[DFT-r2SCAN] lanthanum palladium germanide (LaPdGe2) (Cmcm): mean atomic volume = 21 A^3/atom
[DFT-r2SCAN] ScGaTe3 (Cmc21): shear modulus μ = 12 GPa, Young's modulus = 31 GPa
[DFT-r2SCAN] Ba3ZnO4 (R-3c): formation energy of a surface O vacancy = 4.21 eV
[r²SCAN+U] YFe15InSi15O48 (P1): density = 4.14 g/cm^3, energy above the convex hull of competing phases = 23 meV per atom